Computed values

Boltzmann equation in r2SCAN predicts that TbVO4 (space group I41/amd) has a r2SCAN BTE coherent share of κ_lat at room temperature of 4.00 %, a lattice thermal conductivity anisotropy ratio κ_max/κ_min at room temperature (BTE, r2SCAN) of 1.27, a minimum over directions of the lattice thermal conductivity κl at room temperature from r2SCAN Boltzmann transport of 7.88 W/(m K), a mean ratio of phonon line width to phonon frequency at room temperature (DFT-BTE, r2SCAN) of 2.00 % and a r2SCAN direction-averaged lattice thermal conductivity κL at room temperature of 8.59 W/(m K). Boltzmann equation in r2SCAN, with Ge's mass set to 28.1 predicts that Na2ZnGeO4 (space group Pc) (temperature: 300, grain: 20, mass of: Ge, mass: 28.1) has a direction-averaged κL (20 nm grains, 300 K, r²SCAN phonon BTE, one element's mass changed) of 2.42 W/(m K). HSE06 hybrid DFT gives Sc4C3 (space group I-43d) an E_f of -0.59 eV atom⁻¹. Boltzmann equation in r2SCAN gives Ba4In6O13 (space group Iba2) a r2SCAN BTE coherent share of κ_lat at room temperature of 38.22 %, a mean ratio of phonon line width to phonon frequency at room temperature (DFT-BTE, r2SCAN) of 4.25 % and a r2SCAN BTE lattice thermal conductivity at room temperature, averaged over x, y and z of 1.62 W/(m K). r2SCAN meta-GGA gives a (20-1)-oriented surface of Sr2AgIn3 (space group Cm) a surface formation energy of 0.53 J m-2. r2SCAN meta-GGA predicts that BaTiOF4 (space group Pbcm) has an incompressibility of 61 GPa. r2SCAN meta-GGA predicts that a (131)-oriented surface of Th6N5 (space group C2/m) has a work function φ of 2.18 eV. r2SCAN meta-GGA gives Pr3TiSb5 (space group P63/mcm) (remark: without scattering by electrons; metallic, and in good metals electrons carry most of the heat; the lattice part leaves out scattering by electrons, so may be too high) a Wiedemann–Franz estimate of κe at room temperature of 14.00 W/(m K), a lattice thermal conductivity κa at room temperature from r2SCAN BTE calculations of 1.56 W/(m K), a b-axis lattice thermal conductivity at room temperature from the Boltzmann transport equation with r2SCAN of 1.56 W/(m K), a c-axis lattice thermal conductivity at room temperature from the Boltzmann transport equation with r2SCAN of 2.25 W/(m K), an isotopically pure average lattice thermal conductivity at room temperature (r2SCAN, BTE) of 1.81 W/(m K) and a highest principal lattice thermal conductivity (LTC) at room temperature from an r2SCAN phonon BTE calculation of 2.25 W/(m K). r2SCAN meta-GGA predicts that Li2AgIn (space group F-43m) has a 300 K resistivity of 8-nm-wide square nanowires calculated with the r²SCAN functional of 19.7 μΩ·cm. HSE06 hybrid DFT predicts that ScAl3N4 (space group Amm2) has an E_f of -1.45 eV atom⁻¹. r2SCAN meta-GGA gives CoAs2 (space group P21/c) an ion-clamped dielectric constant (r²SCAN) of 27.39. r2SCAN meta-GGA gives the (103) surface of La3Rh4P4 (space group Immm) a surface formation energy of 1.15 J m-2. r2SCAN meta-GGA gives CaAl2O4 (space group Cmcm) an E_f of -3.24 eV atom⁻¹. Measurements on CaAl2O4 (P21/c) find a formation enthalpy of -2326.3 kJ/mol, or -3.4444 eV/atom (298.15 K). r2SCAN meta-GGA gives half-Heusler HoPtSb a cell volume per atom of 23.4 Å3/atom. r2SCAN's bands fitted to HSE06's (with spin-orbit coupling) gives Th2Se5 (space group Pbcn) (temperature: 600, bands: hse06, doping: 19) a HSE06+SOC band gap of the bands used (negative for band overlap) of 1.30 eV. harmonic phonons (r2SCAN+U, with PBEsol+U's Born charges) predicts that CrTiNbO6 (space group P42nm) has a r2SCAN+U frequency of the lowest zone-center optical mode (imaginary reported as negative) of -57 1/cm, a highest Γ-point phonon frequency without LO-TO splitting (r2SCAN+U) of 826 1/cm, a r2SCAN+U frequency of the lowest cell-doubling zone-boundary phonon (imaginary modes listed as negative) of -63 1/cm, a lowest phonon frequency ω_min in r2SCAN+U (negative if imaginary, otherwise set to 0) of -63 1/cm and a maximum phonon frequency (r2SCAN+U) of 826 1/cm. r2SCAN meta-GGA predicts that K2HgSnSe4 (space group I-42m) has a lattice thermal conductivity κa at room temperature from r2SCAN BTE calculations of 0.44 W/(m K), a b-axis lattice thermal conductivity at room temperature from the Boltzmann transport equation with r2SCAN of 0.44 W/(m K), a c-axis lattice thermal conductivity at room temperature from the Boltzmann transport equation with r2SCAN of 1.16 W/(m K), a r2SCAN BTE mean free path Λ50 at 50% thermal conductivity accumulation at room temperature of 8.0 nm, an isotopically pure average lattice thermal conductivity at room temperature (r2SCAN, BTE) of 0.69 W/(m K) and a Γ_4ph/Γ_total of heat-carrying phonons at room temperature (r2SCAN, BTE) of 17.3 %. r2SCAN meta-GGA predicts that a (110)-oriented surface of Ag2SiSe3 (space group Cc) has a surface formation energy of 0.35 J m-2. r2SCAN meta-GGA predicts that a (001)-oriented surface of Cu2ZnSiSe2S2 (space group C2) (remark: may be polar) has a surface formation energy of 0.56 J m-2. r2SCAN meta-GGA gives a (102)-oriented surface of Cd4O3Se (space group I-42m) a surface formation energy of 0.60 J m-2. rev-vdW-DF2 predicts that Sr4Te3 (space group R-3m) has a mass density of 4.32 g cm⁻³, an E_hull (compound itself excluded from the hull) of 59 meV/atom and a DOS at EF of 0.23 per eV per atom. r2SCAN meta-GGA gives chalcopyrite CuBSe2 a highest principal lattice thermal conductivity (LTC) at room temperature from an r2SCAN phonon BTE calculation of 7.93 W/(m K). r2SCAN+rVV10 predicts that Sc5GeTe4 (space group C2/m) has a cell volume per atom of 24.4 Å3/atom. r2SCAN+rVV10 predicts that Sc3C2 (space group R-3m) has an energy width of the hyperbolic regime of 0.19 eV, a chroma of 2, a L* of 69, a colour coordinate a* of 2, a b* component in CIE L*a*b* color space of 0.0 and a lowest plasma energy Ep over electric-field directions of 0.34 eV.